DFT results

zinc-blende CdSe [F-43m], +1.5% uniaxial strain along [110]; HSE06; crystallographic density Dx 5.458 g/cc; mean nearest-neighbour distance 2.662 Å; shortest bond length from Cd to its first coordination sphere 2.662 Å; largest Cd–ligand distance in the first coordination shell 2.667 Å; average transverse strain -0.522 %; vs measured: unstrained CdSe (zincblende, F-43m): density = 5.74 g/cm³ (300 K)
trigonal HgZn2S2Te [P3m1]; r2SCAN; crystallographic density Dx 5.876 g/cc; mean nearest-neighbour distance 2.444 Å; lattice parameter along the a axis 4.113 Å; cell length c 10.09 Å; average Hg-site bond length (4 nearest neighbors) 2.555 Å
Sr6SeTe5 [C2/m]; PBEsol; crystallographic density Dx 4.917 g/cc; mean nearest-neighbour distance 3.216 Å; lattice parameter along the a axis 8.013 Å; lattice constant b 13.87 Å; cell length c 8.008 Å; angle between the a and c axes of the conventional cell 109.5 °
orthorhombic LaAgGa2Al intermetallic [Imm2]; r2SCAN; crystallographic density Dx 6.639 g/cc; mean nearest-neighbour distance 2.702 Å; lattice parameter along the a axis 4.300 Å; lattice constant b 4.337 Å; cell length c 11.08 Å; average Ag-site bond length (5 nearest neighbors) 2.578 Å
rhombohedral TaNb3V6Al2 intermetallic [R3m]; r2SCAN; crystallographic density Dx 7.470 g/cc; mean nearest-neighbour distance 2.620 Å; lattice parameter along the a axis 4.908 Å; cell length c 26.19 Å; mean bond length at the Nb site for 16-fold coordination 2.999 Å; mean bond length at the Ta site for 16-fold coordination 2.994 Å
rhombohedral rubidium bismuth sulfide RbBiS2 [R3m]; r2SCAN; crystallographic density Dx 5.136 g/cc; mean nearest-neighbour distance 2.973 Å; lattice parameter along the a axis 4.138 Å; cell length c 23.45 Å; average Rb-site bond length (6 nearest neighbors) 3.343 Å
trigonal Cd3Hg3S4Te2 [P3m1]; r2SCAN; crystallographic density Dx 6.377 g/cc; mean nearest-neighbour distance 2.603 Å; lattice parameter along the a axis 4.321 Å; cell length c 21.30 Å; average Hg-site bond length (4 nearest neighbors) 2.680 Å
orthorhombic Gd2CoIr5Pt4 intermetallic [Immm]; PBEsol; crystallographic density Dx 17.36 g/cc; mean nearest-neighbour distance 2.634 Å; lattice parameter along the a axis 5.272 Å; lattice constant b 8.671 Å; cell length c 8.853 Å; mean bond length at the Ir site for 8-fold coordination 2.627 Å
tetragonal lanthanum indium telluride LaInTe [P4/nmm]; r2SCAN; crystallographic density Dx 6.720 g/cc; mean nearest-neighbour distance 3.212 Å; lattice parameter along the a axis 4.515 Å; cell length c 9.244 Å; average In-site bond length (8 nearest neighbors) 3.376 Å
monoclinic YTl2BiSe3S [Pm]; r2SCAN; crystallographic density Dx 6.980 g/cc; mean nearest-neighbour distance 2.947 Å; lattice parameter along the a axis 7.277 Å; lattice constant b 4.176 Å; cell length c 8.009 Å; angle between the a and c axes of the conventional cell 107.5 °
trigonal MgBe5S2Te4 [P3m1]; r2SCAN; crystallographic density Dx 4.163 g/cc; mean nearest-neighbour distance 2.317 Å; lattice parameter along the a axis 3.907 Å; cell length c 19.43 Å; average Be-site bond length (4 nearest neighbors) 2.361 Å
rhombohedral MgCd3S2Se2 [R-3m]; r2SCAN; crystallographic density Dx 5.774 g/cc; mean nearest-neighbour distance 2.742 Å; lattice parameter along the a axis 3.896 Å; cell length c 38.31 Å; average Cd-site bond length (6 nearest neighbors) 2.790 Å
IrPt3 [Pmmm]; r2SCAN; crystallographic density Dx 21.43 g/cc; mean nearest-neighbour distance 2.740 Å; lattice parameter along the a axis 2.784 Å; lattice constant b 3.895 Å; cell length c 5.557 Å; average Ir-site bond length (12 nearest neighbors) 2.762 Å
tetragonal lead copper oxide PbCu2O2 [I41/amd]; HSE06; crystallographic density Dx 8.022 g/cc; mean nearest-neighbour distance 1.968 Å; lattice parameter along the a axis 5.539 Å; cell length c 9.887 Å; mean bond length at the Pb site for 6-fold coordination 2.682 Å
Au3InSb [P-6m2]; r2SCAN; crystallographic density Dx 12.32 g/cc; mean nearest-neighbour distance 2.752 Å; lattice parameter along the a axis 4.728 Å; cell length c 5.760 Å; average Au-site bond length (11 nearest neighbors) 3.031 Å
HfPb2GeO8 [Cmm2]; r2SCAN; crystallographic density Dx 8.868 g/cc; mean nearest-neighbour distance 1.993 Å; lattice parameter along the a axis 6.769 Å; lattice constant b 6.776 Å; cell length c 6.479 Å; average Pb-site bond length (6 nearest neighbors) 2.171 Å
HfAuCoZn [F-43m]; r2SCAN (remark: not the ground state); crystallographic density Dx 13.08 g/cc; mean nearest-neighbour distance 2.741 Å; lattice parameter along the a axis 6.331 Å; average Co-site bond length (8 nearest neighbors) 2.741 Å
orthorhombic MnLi5 intermetallic [Cmmm]; r2SCAN (remark: not the ground state); crystallographic density Dx 1.300 g/cc; mean nearest-neighbour distance 2.946 Å; lattice parameter along the a axis 4.061 Å; lattice constant b 13.18 Å; cell length c 4.279 Å; average Li-site bond length (12 nearest neighbors) 3.008 Å
hexagonal BaZnGa intermetallic [P-6m2]; r2SCAN; crystallographic density Dx 5.269 g/cc; mean nearest-neighbour distance 2.892 Å; lattice parameter along the a axis 4.384 Å; cell length c 5.157 Å; average Zn-site bond length (3 nearest neighbors) 2.531 Å
tetragonal Sr2Au2CoO2S2 [I4/mmm]; PBEsol; crystallographic density Dx 8.289 g/cc; mean nearest-neighbour distance 2.454 Å; lattice parameter along the a axis 3.925 Å; cell length c 18.83 Å; average Au-site bond length (4 nearest neighbors) 2.776 Å
trigonal Cu3Al3SeS5 [P31m]; r2SCAN; crystallographic density Dx 3.715 g/cc; mean nearest-neighbour distance 2.238 Å; lattice parameter along the a axis 6.523 Å; cell length c 6.198 Å; mean bond length at the Se site for 4-fold coordination 2.366 Å; mean bond length at the S site for 4-fold coordination 2.306 Å
tetragonal strontium copper cobalt silicide Sr2CuCoSi2 [P-4m2]; r2SCAN; crystallographic density Dx 4.111 g/cc; mean nearest-neighbour distance 2.620 Å; lattice parameter along the a axis 4.024 Å; cell length c 8.828 Å; average Cu-site bond length (4 nearest neighbors) 2.338 Å
trigonal scandium gallium aluminum nitride ScGa4AlN6 [P3m1]; r2SCAN; crystallographic density Dx 5.142 g/cc; mean nearest-neighbour distance 1.947 Å; lattice parameter along the a axis 3.216 Å; cell length c 15.68 Å; average Sc-site bond length (4 nearest neighbors) 2.044 Å
tetragonal barium titanium ruthenium arsenide BaTiRuAs2 [I-4m2]; r2SCAN; crystallographic density Dx 6.592 g/cc; mean nearest-neighbour distance 2.705 Å; lattice parameter along the a axis 3.956 Å; cell length c 14.04 Å; average Ti-site bond length (8 nearest neighbors) 2.664 Å